Simulation summary

compound, space group, case, measured, functional, remark, magnetization M [Bohr magnetons per atom]
CaF6VZn, "P312, #149", -, -, TASK, -, 0.33
MnNiPdSe6, P312, -, -, MS2, not the ground state, 0.35
Zr2Cu3Ga, R-3m, -, -, hybrid DFT (HSE06), -, 0.47
MnPd3, "R-3m, #166", -, -, r2SCAN+rVV10, -, 1.21
MnTe4Ti, "P-3m1, #164", at 2 GPa, -, rev-vdW-DF2, -, 0.44
Sr3FeCu2O6, C2/m, on the lattice of Ca3FeCu2O6, -, DFT (LDA), -, 0.28
Co2GaTi, "I4/mmm, #139", -, "Co2GaTi (L2_1, Fm-3m): saturation moment per atom = 0.188 μB", DFT (LDA), -, 0.21
AuCrPd4, "Pmmm, #47", -, -, DFT-PBEsol, -, 0.44